Calculated properties

* MgHf4Zr5 (P4/mmm), (101) surface plane, 9.3-Å-thick slab: MACE-MPA-0 (machine-learned potential) surface energy 1.61 J/m^2
* SrSbO2Cl (Cmcm), (100) surface plane, 11.3-Å-thick slab: hybrid DFT (HSE06) surface energy 0.75 J/m^2
* InAlPSb (Cc), (010) surface, 12.7 Å film: DFT (r2SCAN) surface energy 0.65 J/m^2
* SrRuGe3 (I4mm), (100) surface, 8.9 Å film: vdW-DF-cx (remark: doubtful: it includes the strain energy of another functional's geometry) surface energy 1.14 J/m^2
* Fe3Ir8 (C2/m), (100) surface, 8.1 Å film: DFT (PBEsol) surface energy 3.41 J/m^2
* Ti4W (P21/m), (010) surface plane, 9.1-Å-thick slab: hybrid DFT (HSE06) (remark: doubtful: it includes the strain energy of another functional's geometry) surface energy 2.23 J/m^2
* AgSn2Bi (P21/m), (010) surface, 13.0 Å film: WC surface energy 0.70 J/m^2
* CoPd3 (I4/mmm), (100) surface plane, 3.8-Å-thick slab: hybrid DFT (HSE06) (remark: doubtful: it includes the strain energy of another functional's geometry) surface energy 1.34 J/m^2
* RhZn2Ga (P63/mmc), (11-20) surface plane, 10.4-Å-thick slab: GAM (remark: doubtful: it includes the strain energy of another functional's geometry) surface energy 0.99 J/m^2
* MoCu5 (P4/mmm), (110) surface plane, 3.6-Å-thick slab: MACE-MPA-0 (machine-learned potential) surface energy 1.56 J/m^2
* SrMgPd4Sn2 (R-3m), (11-20) surface, 4.5 Å film: rev-vdW-DF2 (remark: doubtful: it includes the strain energy of another functional's geometry) surface energy 0.94 J/m^2
* Ag3In (Pmmn), (100) surface plane, 7.1-Å-thick slab: PET-OMat-S (machine-learned potential) surface energy 0.61 J/m^2